Computed values

[HSE06] FeMn2N8Sr8 [C2/m, #12]: theoretical Eg (one spin channel) = 1.48 eV